ZnInGaO4 (space group R3m, No. 160), Sb-for-Zn substitution, ordered structure, +3 charge state, defect concentration 1×10²⁰ cm⁻³, electron-phonon scattering neglected; HSE06 (partly with r2SCAN force constants) + T-matrix and Boltzmann transport (remark: the same calculation in r2SCAN missed its lab check on dopants that give free carriers; the defect's scattering is probably a little low; the real, disordered material conducts heat much less well); in-plane (⊥ c) lattice thermal conductivity at room temperature 20.2 W/(m·K); phonon thermal conductivity parallel to the c-axis at room temperature 14.8 W/(m·K)
gaseous Si(NCO), name: (isocyanato)silicon; ωB97M-V//ωB97X-D3(BJ); ΔE for cation relaxation from the neutral equilibrium structure -0.21 eV; change in anion energy upon geometry optimization from the neutral structure -0.15 eV